Task: estimate the DFT (r2SCAN) result for diffusion of gold-site niobium via gold vacancies in face-centered cubic gold (path: the lowest for long-range travel).
Answer: activation energy for migration 1.44 eV